| Crystal | Symmetry | Functional | Result |
|---|---|---|---|
| MgAgZn$_3$ | P2$_1$/m, no. 11 | r2SCAN | electric field gradient V$_{zz}$ at Mg 1.03 ×10²¹ V/m²; asymmetry parameter η of the Mg EFG tensor 0.38; absolute value of the nuclear quadrupole coupling constant of magnesium 4.94 MHz; highest-frequency Mg NQR line 1.44 MHz; electric field gradient V$_{zz}$ at Ag -1.31 ×10²¹ V/m²; asymmetry parameter η of the Ag EFG tensor 0.60 |
| CaZn$_{11}$Si | C2/m, no. 12 | r2SCAN | reflectivity (450 nm) 75 %; reflectivity (550 nm) 75 %; reflectivity (633 nm) 74 %; reflectivity (650 nm) 73 % |
| Ba$_2$Cu$_2$Cd$_2$S$_5$ | C2/m, no. 12 | r2SCAN | average QTAIM atomic volume of Ba 25.8 Å3; average QTAIM atomic volume of Cu 15.4 Å3; average QTAIM atomic volume of Cd 18.6 Å3; average QTAIM atomic volume of S 27.0 Å3 |
| Zr$_2$NiGeSi | C2/m, no. 12 | HSE06 | calculated energy gap 0.0 eV |